Formula; Functional; Remark; Result
hexagonal Ru(0001)/rhombohedral InGaZnO4(11-20); r²SCAN+rVV10; this method failed a lab check: work of separation; work of separation (WoS) 1.76 J/m2
bcc W(110)/CsCl-type TmTl(110); r²SCAN+rVV10; -; "work of separation (WoS) 3.41 J/m2; shortest interfacial contact distance 2.91 Å; contact potential 1.02 eV"
cubic LaB6(111)/rhombohedral Ba3As2O8(0001); r²SCAN+rVV10; -; "shortest interfacial contact distance 2.63 Å; interface dipole barrier 2.03 eV"
Ta on GaP(110); DFT-r2SCAN; -; interfacial energy -0.185 J/m2
bcc K(110)/bcc Mo(110); r²SCAN+rVV10; -; "work of separation (WoS) 1.03 J/m2; shortest interfacial contact distance 3.39 Å; contact potential -2.31 eV"
hexagonal MoSe2(0001)/orthorhombic CaB2O4(001); r²SCAN+rVV10; -; "work of separation (WoS) 0.293 J/m2; shortest interfacial contact distance 3.05 Å; interface dipole barrier -0.0259 eV"
Pm-3m LaSn3(110) on F-43m AlAs(110); r²SCAN+rVV10 with HSE06 band edges; this method failed a lab check: a barrier's change between two metals on one substrate; "Φ_Bn 0.920 eV; Φ_Bp 1.06 eV"
hexagonal Mg(0001)/cubic BaF2(111); r²SCAN+rVV10; -; "shortest interfacial contact distance 2.07 Å; interface dipole barrier 1.95 eV"